Computed values

[r²SCAN+rVV10] EtCOOH adsorbed on Si(100)-(2×1), with one Cl on each dimer atom, 0.85 intact molecules per nm² (remark: not checked against measurements; at best metastable, as a reacted form is lower in r2SCAN+rVV10): adsorption energy (negative if bound) = -0.31 eV
[r²SCAN+rVV10//rev-vdW-DF2] H transfer to the surface, BH₂OC(CH₃)(CHC(CH₃)(O))* → BHOC(CH₃)(CHC(CH₃)(O))* + H*, on Ru(0001) (remark: not checked against measurements): reaction energy (each species adsorbed separately) = -0.19 eV
[r²SCAN+rVV10] Ba-doped polar orthorhombic HfO₂ (Pca2₁) with Ba on 3.12% of cation sites and charge-compensating vacancies on 1.56% of O sites, εxx = εyy = +3% referred to the polar phase's (001) plane, this phase's own lowest-energy orientation, one SQS realization, Hf₃₁BaO₆₃: mean Bader charge of Ba = 1.54 e, mean Bader charge of Hf = 2.73 e, mean Bader charge of O = -1.37 e
[r²SCAN with HSE06 band edges] rutile magnesium difluoride (P4₂/mnm), Cuᵢ, Δμi = 0 for all elements, relative to the elemental phases (remark: a lower state may be missing; not checked against measurements): formation energy with Fermi level in mid gap = 3.24 eV, most stable charge with Fermi level in mid gap = 1 e
[ωB97M-V//ωB97X-D3(BJ)] dissociative ionization of gaseous B(NH₂)₃ to B(NH₂)₂⁺ + NH₂ + 2e⁻ by electron impact (remark: not checked against measurements): thermochemical threshold energy at 0 K = 11.07 eV
[r²SCAN ΔSCF] monoclinic hafnium(IV) oxide (P2₁/c), v_O–Zr_Hf center, charge +2, on the O site with 3 Hf at 2.04 to 2.14 Å, atom: Zr with 6 O at 2.03 to 2.21 Å, part of the defect (remark: such values missed their lab check, which had only other elements; less sure, as charge may have moved towards the hole): core-level Zr 3d binding-energy shift (relative to Zr on Hf's site at charge 0) = 0.60 eV, final-state (screening) part of the Zr 3d shift (relative to Zr on Hf's site at charge 0) = 0.00 eV
[transition-state theory on r²SCAN+rVV10] amorphous SiO₂ with 4.1 OH nm⁻² after the reaction O-H* + MoO₂Br₂ → O-MoO₂Br* + HBr, reaction MoO2Br* + H2 → MoHO2* + HBr, in-plane cell area 1.45 nm², pressure of the gas 10 Pa (remark: not checked against measurements; no saddle was found; one patch of a glass that a learned potential made; the reference surface relaxed to a lower form; the slab has a lower form): log10 of the net rate per site in s⁻¹, ignoring competing reactions (150 °C) = -11.8, log10 of the net rate per site in s⁻¹, ignoring competing reactions (250 °C) = -8.6, log10 of the net rate per site in s⁻¹, ignoring competing reactions (350 °C) = -6.5, log10 of the net rate per site in s⁻¹, ignoring competing reactions (450 °C) = -5.1
[PBE0-D3(BJ)] gas-phase reaction SbH2(iPr) → SbH + C3H8 (remark: not checked against measurements; the products need a change of spin): activation enthalpy at 298 K (one step) = 166.8 kJ/mol, activation entropy at 298 K and 1 bar (one step) = 3 J/(mol K)
[ωB97M-V/C-PCM//B3LYP-D4] aqueous cleavage of the Si-O bond of Si(OH)3-OAl(OH)3⁻ (a cluster model of a silicate of Al) by HF2⁻, associative pathway, 3 additional explicit waters, etchant concentration 1 mol/L (remark: this method missed its lab check; continuum solvation is poor at so high a charge; includes the metal's uptake of water; the metal may hold too few waters; forms with a further bridge, which can be much lower, were left out): Gibbs energy of the reactant complex relative to the separated reactants (25 °C) = 6.0 kJ/mol, Gibbs energy of the first transition state relative to the separated reactants (Si-F forms, 25 °C) = 56.3 kJ/mol, Gibbs energy of the first intermediate relative to the separated reactants (adduct, 25 °C) = 54.9 kJ/mol, Gibbs energy of the second transition state relative to the separated reactants (2 H transfers, 25 °C) = 58.8 kJ/mol, Gibbs energy of the second intermediate relative to the separated reactants (adduct, 25 °C) = 34.1 kJ/mol, Gibbs energy of the third transition state relative to the separated reactants (Si-O breaks, 25 °C) = 40.9 kJ/mol
[hybrid DFT (HSE06)] GaN (gallium mononitride), v_Ga–B_Ga center, charge 0, spin 3/2, about C1 symmetry, nucleus: Ga with 4 N at 1.92 to 1.99 Å, 3.62 Å from the atom with the most spin (remark: the isotropic part lacks core polarization): principal ⁶⁹Ga hyperfine value (smallest in size) = -34.2 MHz, principal ⁶⁹Ga hyperfine value (middle in size) = -34.8 MHz, principal ⁶⁹Ga hyperfine value (largest in size) = -35.3 MHz
[DD-r²SCAN] zincblende SiGe, Geᵢ, ordered alloy, ground-state structure in each charge state (remark: the same atoms are lower as another defect; not checked against measurements): transition level above valence band (+2/0) = 0.45 eV, pressure coefficient of the transition level's height above the valence band (+2/0) = -6 meV/GPa, pressure coefficient of the transition level's depth below the conduction band (+2/0) = -11 meV/GPa
[r²SCAN+rVV10] fully strained (unrelaxed in-plane) epitaxial Ni layer on Ir(110): biaxial misfit strain (positive if stretched) (against its own fcc (110)) = 10.6 %